Computed values

Within r²SCAN, Co substituting for Ti in rutile TiO₂ in P4₂/mnm is found to have a number of singly occupied orbitals in the +1 charge state of 2, a number of singly occupied orbitals in the 0 charge state of 1, a number of singly occupied orbitals in the -2 charge state of 3, a number of singly occupied orbitals in the -3 charge state of 2, a local magnetic moment on the Co atom in charge state +1, within its PAW sphere of 1.04 μB and a local magnetic moment on the Co atom in charge state 0, within its PAW sphere of 0.84 μB.
the gas-phase dissociative electron attachment e⁻ + Nb(O)HEt2 → Nb(O)Et2⁻ (rearranged) + H was studied in B2GP-PLYP-D3(BJ)//ωB97X-D3(BJ) (remark: not checked against measurements; a ground state's spin is unsure), where its 0 K thermochemical limit for the reaction equals 2.31 eV.
Sb on N's site in wurtzite AlN in P63mc (charge +2, spin 1, about Cs symmetry, nucleus: Al with 3 N at 1.85 to 1.86 Å and 1 Sb at 2.44 Å, 2.44 Å from the atom with the most spin) was studied in HSE (remark: the isotropic part lacks core polarization), where its isotropic hyperfine parameter a for ²⁷Al equals -7.17 MHz and its ²⁷Al anisotropic hyperfine constant b (A∥ = a + 2b) equals 1.65 MHz.
Within r²SCAN, an N dangling bond + F, backed by two Si, near the interface of Si₃N₄ on polar Al₀.₂₅Ga₀.₇₅N faces (a-Si₃N₄/Al₀.₂₅Ga₀.₇₅N(0001̄) N-face, interface 2, 1.8 Å into the a-Si₃N₄) (remark: one site in one model; the site was built around H, so may be tight; a lower structure may be missing; the passivant doesn't stay bonded at the defect; the defect moves or rebonds away from this site; not checked against measurements) is found to have a F binding energy, EF at the center of the Al₀.₂₅Ga₀.₇₅N band gap, reference interstitial F 4.7 Å into amorphous Si₃N₄, positive when bound of -0.54 eV and a F binding energy (positive if bound) relative to interstitial F 4.7 Å into amorphous Si₃N₄, Fermi level at the CBM of Al₀.₂₅Ga₀.₇₅N of -0.54 eV.
Within r²SCAN ΔSCF on r²SCAN+rVV10 geometries, a surface Ga atom (bonded to 4 O; 0.7 Å below the adsorbate-free surface's top heavy atom) beside reacted H2S (split into SH (on Ga) and H (on O)) on bare β-Ga2O3(010) (coverage 0.73 per nm²) (remark: its lab check passed, but had no case like this; the surface is metastable, as it has a lower form; its calibration, in a metal, may not carry over; other products may be lower) is found to have a BE(Ga 2p3/2) relative to E_vac of the surface prior to adsorption (single-line experimental calibration) of 1124.09 eV.
Within LAK on r²SCAN geometries, an O atom (bonded to 4 Zn; 2.75 Å from the defect) at an O vacancy with one H 2.5 Å away (charge -1; as H on metal; the missing O was bonded to 1 Ga and 2 Zn; the metals nearest to the vacant site are Zn at 1.3 Å, Ga at 1.7 Å, Ga at 2.8 Å, Zn at 2.9 Å and Zn at 3.4 Å) in amorphous InGaZnO_x (In/Ga/Zn molar ratio 1/3/6) (remark: such values missed their lab check; a learned potential made the glass; metals trap two of the electrons, and in HSE06 such forms are almost never as stable as charge +1) is found to have a ¹⁷O C_Q of 2.62 MHz.
Within optB86b-vdW on r²SCAN geometries, Ir substituting for N in Ti₂CN in I4₁/amd (alloy with an ordered atomic arrangement) (remark: not checked against measurements) is found to have an E_sol(Ir) vs. bulk Ir and N₂ of 7.88 eV.
Within GGA-PBEsol, Ti substituting for Ni at the Σ3 (111)[1-10] symmetric tilt grain boundary in fluorite NiSi2 (one solute atom per 0.88 nm²) (remark: not checked against measurements; a lower, rearranged form isn't counted; the solute relaxes over 1 Å off that site) is found to have a segregation energy from its most stable form, off the lattice sites beside an empty Ni site, in bulk NiSi2 (negative if bound) (most stable site) of -0.71 eV.
Within rev-vdW-DF2, an ordered monolayer of the phosphonic acid C10H6F17O3P (R-PO(OH)2 → RPO3* + H2, R = 1H,1H,2H,2H-perfluorodecyl) on bare Al(111) (3.63 molecules per nm², 1 per cell) (remark: this kind of calculation missed its lab check; such changes were mostly too negative; a thicker slab binds a little more weakly) is found to have a work function change upon coating of 0.93 eV.
The recoil ejection of Cl from the surface of H-terminated Si(110) (one H per surface Si) after addition of 3.2 HCl per nm² (1.25 nm² slab at 0 K, outermost Cl launched along the outward normal, 1 bond to substrate Si) was studied in r²SCAN molecular dynamics (remark: this method missed its lab check on differences between elements' cohesive energies; may be off, as the trajectory didn't conserve energy well; from the kinematics of one elastic head-on hit from behind, so not a sputtering threshold), where its kinematic minimum of the He ion energy for producing the threshold recoil equals 14.5 eV, its kinematic minimum of the Ne ion energy for producing the threshold recoil equals 5.74 eV, its kinematic minimum of the Ar ion energy for producing the threshold recoil equals 5.32 eV, its kinematic minimum of the Kr ion energy for producing the threshold recoil equals 6.35 eV, its kinematic minimum of the Xe ion energy for producing the threshold recoil equals 7.92 eV and its threshold electron energy for knock-on ejection equals 79.5 keV.
A Si atom (in C3H9Si; bonded to 3 C, and to O of the surface) of reacted SiMe3Cl (split into C3H9Si (on O) and Cl (on Zr)) on (001)-oriented monoclinic ZrO₂ after surface hydroxylation (7.5 × 10¹⁴ OH/cm² in bridging sites) (surface coverage 0.93 nm⁻²) was studied in r²SCAN ΔSCF on r²SCAN+rVV10 geometries (remark: its lab check passed, but had no case like this; other products may be lower), where its BE(Si 2p3/2) relative to E_vac of the surface prior to adsorption (single-line experimental calibration) equals 105.74 eV.
ZnCl₂* → ZnCl* + Cl* on W(110) was studied in optB88-vdW//rev-vdW-DF2 (remark: the same calculation in rev-vdW-DF2 missed its lab check; no saddle was found on the path), where its forward barrier on the proposed reaction coordinate, measured from the adsorbed reactant equals 0.00 eV.
The recoil ejection of H from the surface of amorphous SiO₂ with OSiMe3 and OH coverages of 2.1 and 2.1 nm⁻² respectively (H recoil perpendicular to and away from the surface, site 3.80 Å below the outermost atom, 1 H–O surface bond, cell area 1.45 nm², 0 K) was studied in r²SCAN molecular dynamics (remark: not checked against measurements; a learned potential made the glass), where its minimum recoil kinetic energy needed to escape the surface equals 8.32 eV and its threshold recoil energy normalized to the frozen-atom removal energy equals 1.50.
gaseous CrS (name: chromium monosulfide) was studied in G0W0@ωB97X-D3(BJ)//ωB97X-D3(BJ) (remark: not checked against measurements; spin-contaminated), where its IE of occupied level 1, numbered from the top with degenerate levels merged equals 7.5 eV, its IE of occupied level 2, numbered from the top with degenerate levels merged equals 8.2 eV, its IE of occupied level 3, numbered from the top with degenerate levels merged equals 8.8 eV, its IE of occupied level 4, numbered from the top with degenerate levels merged equals 9.0 eV, its IE of occupied level 5, numbered from the top with degenerate levels merged equals 9.1 eV and its IE of occupied level 6, numbered from the top with degenerate levels merged equals 9.6 eV.
Within r²SCAN-D4/SMD//B3LYP-D4, the aqueous cleavage of the Ge-O bond of GeF3-OSi(OH)3 (a cluster model of a silicate of Ge) by acid hydrolysis with H3O⁺ (3 further explicit waters, etchant at 1 mol/L, associative path) (remark: this method missed its lab check; the change with temperature is unreliable) is found to have a log10(k_Eyring/s⁻¹) per bond at 80 °C with 1 mol/L etchant of 7.0 and a log10(k_Eyring/s⁻¹) per bond at 160 °C with 1 mol/L etchant of 6.2.
Within r²SCAN, a defect pair of a C self-interstitial and Mg substituting for Si in 4H-SiC (4H polytype, charge -2, on the Si site with 4 C at 1.88 to 1.89 Å and the C site with 4 Si at 1.88 to 1.90 Å, atom: Si with 5 C at 1.85 to 1.94 Å, 1.9 Å from the defect) is found to have a Si Bader charge q (ground state) of 2.80 e and a defect-induced change in the Bader charge on silicon of 0.07 e.
Interstitial C next to a vacancy of Y in Al3Y in P63/mmc was studied in r²SCAN + defect scattering theory (remark: not checked against measurements; probably only metastable against splitting into two defects; another form has nearly the same energy), where its orientationally averaged specific residual resistivity (dilute limit) equals 51.0 μΩ cm per at.%, its a-axis residual resistivity per atomic percent in the dilute limit equals 66.4 μΩ cm per at.% and its specific residual resistivity along the c axis (dilute limit) equals 20.1 μΩ cm per at.%.
calcium-doped wurtzite Zn₀.₆₇Mg₀.₃₃O (16.7% of cation sites) (unstressed, one Zn₂₄Mg₁₆Ca₈O₄₈ SQS, uniform polarity inversion across the flat-layer hexagonal state) was studied in r²SCAN+rVV10 (remark: not checked against measurements; probably an upper bound), where its polarisation switching barrier equals 24.0 meV per formula unit.
Within r²SCAN+rVV10, a Cr atom (bonded to 6 C) of intact adsorbed Cr(CO)6 on hydroxylated (1̄11) face of monoclinic-phase HfO₂ bearing 2.3 terminal and 2.3 bridging OH groups per square nanometer (surface coverage 0.76 nm⁻²) (remark: a bond of the surface opens) is found to have a shortest Cr–C bond of 1.84 angstrom, a max. Cr-C bond distance of 2.07 angstrom and a height above the topmost non-hydrogen atom of the adsorbate-free surface of 2.0 angstrom.
the reaction Ru(C2H5)Cp(CO)2* + O* → Ru(C2H5)(CO)2* + cyclo[CH(O)CHCHCHCH]* on Ru(10-11) was studied in optB88-vdW//rev-vdW-DF2 (remark: this method puts whole depositions too far uphill), where its surface reaction energy ΔE, each adsorbate in its own cell equals -0.27 eV.
the aqueous HO₂⁻ etch step that breaks the In-O bond of the In₂O₃ model cluster In(OH)₂(H₂O)-OIn(OH)₂(H₂O) but not the etchant's O-O bond (with 3 extra explicit water molecules and 1 M etchant, route where the new group first attaches to the metal) was studied in B3LYP-D4/C-PCM (remark: this method missed its lab check; the metal has fewer neighbors than in many solids, so may react far more easily than its film; the metal may hold too few waters; ωB97M-V's barriers on metals are below measured ones; forms with a further bridge, which can be much lower, were left out), where its rise in G at 25 °C evaluated between the same two points as the ωB97M-V barrier equals 30.1 kJ/mol.
Within binary-encounter-Bethe (BEB) theory on G0W0 levels//ωB97X-D3(BJ), gaseous CF3Cl (name: chlorotrifluoromethane) (remark: not checked against measurements) is found to have a total EI cross section (15 eV) of 0.259 Å², a total EI cross section (20 eV) of 1.37 Å², a total EI cross section (30 eV) of 3.79 Å², a total EI cross section (50 eV) of 6.44 Å², a total EI cross section (70 eV) of 7.46 Å² and a total EI cross section (100 eV) of 7.83 Å².
gaseous InMe (name: methylindium) was studied in binary-encounter-Bethe (BEB) theory on G0W0 levels//ωB97X-D3(BJ) (remark: not checked against measurements), where its total EI cross section (8 eV) equals 0.137 Å², its total EI cross section (10 eV) equals 0.758 Å², its total EI cross section (12 eV) equals 1.30 Å², its total EI cross section (15 eV) equals 2.48 Å², its total EI cross section (20 eV) equals 4.26 Å² and its total EI cross section (30 eV) equals 6.51 Å².
Rh–ring bond cleavage in adsorbed Rh(cyclo[C(CHCH₃)CHCHCHCH]) on Rh(100), giving Rh* and cyclo[C(CHCH₃)CHCHCHCH]* was studied in harmonic transition-state theory on optB88-vdW//rev-vdW-DF2 (remark: the same calculation in rev-vdW-DF2 missed its lab check on barriers; DFT didn't follow the whole path), where its log10 of the reverse rate constant in s⁻¹ at 300 °C, per site at unit coverages equals 6.2.